Calculated properties

AgGaSnO4 in I-4 (on the lattice of AgScSnO4) was studied in rVV10, where its theoretical Eg equals 0.26 eV. the Ca-Mg-Ag compound CaMg₂Ag₃ in P4/mmm, No. 123 was studied in HSE12, where its elastic modulus C33 equals 70.88 GPa, its elastic modulus C44 equals 32.90 GPa, its polycrystalline Poisson's ratio ν (Hill average) equals 0.316, its longitudinal wave speed cL in a polycrystal equals 3.831 km s⁻¹, its aggregate shear-wave velocity VS equals 1.989 km s⁻¹ and its θD from elastic constants equals 240.4 K. SiGe in Imm2, No. 44 (under biaxial strain of -2.4% in the (001) plane, other dimensions fixed) was studied in r2SCAN, where its energy difference ΔE with respect to the unstrained lattice equals 16.93 meV per atom and its ⟨σ∥⟩ (tension positive) equals -5.125 GPa. Experimentally, Nb0.6Ta0.4 (alloy, Im-3m) has a Debye temperature of 260 K. the Ta-Nb compound Ta₂Nb₃ in Fmmm, No. 69 was studied in PBEsol, where its θD from elastic constants equals 250.4 K.